rev-vdW-DF2 run on atomic H adsorbed on Al-terminated RuAl(100) precovered with 7.4 Al per nm², supercell area of 1.07 nm² finished: d(H_ads–Al_surf), shortest = 1.82 Å
r²SCAN+rVV10 run on Si2H6/α-Al2O3(0001) (clean surface), intact molecule, surface coverage 0.73 nm^-2 (remark: at best metastable, as a reacted form is lower in r2SCAN+rVV10) finished: length of the shortest adsorbate-to-surface H-Al bond = 1.95 Å, largest change in d(Si–H) from the free to the adsorbed molecule = 0.030 Å, largest Δr(Si–Si) upon adsorption = 0.010 Å
rev-vdW-DF2 run on H(ads) on Al3Sc(111), Al/Sc-terminated finished: d(H_ads–Al_surf), shortest = 1.89 Å, d(H_ads–Sc_surf), shortest = 2.03 Å
rev-vdW-DF2 run on AlH(CH3)2I on Al-terminated Al3Ta(110) finished: d(H_ads–Al_surf), shortest = 1.73 Å, d(I_ads–Al_surf), shortest = 2.84 Å, d_Al–C of the adsorbed species = 1.96 Å, d_Al–H of the adsorbed species = 1.71 Å, d_Al–I of the adsorbed species = 2.70 Å